Computed values

At the r²SCAN level, GaAl2N3 in P-3m1 (under +2.4% shear between [0001] and [1-100]) shows a strain-induced change in total energy of 2.732 meV/atom and a τ_shear of 4.209 GPa.
According to PBEsol, ordered Ba0.5Sr0.5Bi5 in C2/m (under +6.75% shear between [010] and [100]) (remark: doubtful) has a strain-induced change in total energy of 5.793 meV/atom.
According to BEEF-vdW, RbCd4P2As in R-3m (+1% (0001) biaxial strain) has a strain-induced change in total energy of 1.166 meV/atom and a mean biaxial stress (tension positive) of 0.845 GPa.
At the PET-OMat-S (machine-learned potential) level, TiIrZnAl in F-43m (-2% uniaxial strain parallel to [111]) shows a strain-induced change in total energy of 5.131 meV/atom and a σ (uniaxial, tension positive) of -5.776 GPa.